Calculations on Ge:As (Fd-3m, [As] = 2.0×10²⁰ cm⁻³, 0.463% of Ge sites) (periodic charge-neutral doping, pristine r2SCAN lattice constants, SOC not included, using the L-valley conduction band edge) with r²SCAN (remark: not checked against measurements) yield an energy of the conduction valley at Γ relative to the band edge (undoped host) of -0.062 eV, a change on doping in the energy of the conduction valley at Γ relative to the band edge of -0.033 eV, an energy of the conduction valley at 0.81 of the way from Γ to X relative to the band edge (undoped host) of 0.346 eV and a change on doping in the energy of the conduction valley at 0.81 of the way from Γ to X relative to the band edge of 0.003 eV.
Calculations on crystalline germanium (Fd-3m) doped to 1.4×10²¹ cm⁻³ with substitutional indium (3.12 atomic percent) (periodic charge-neutral doping, pristine r2SCAN lattice constants, SOC not included, using the L-valley conduction band edge) with LAK on r2SCAN geometries (remark: not checked against measurements) yield an energy of the conduction valley at Γ relative to the band edge (undoped host) of 0.032 eV, a change on doping in the energy of the conduction valley at Γ relative to the band edge of -0.002 eV, an energy of the conduction valley at 0.81 of the way from Γ to X relative to the band edge (undoped host) of 0.301 eV and a change on doping in the energy of the conduction valley at 0.81 of the way from Γ to X relative to the band edge of -0.010 eV.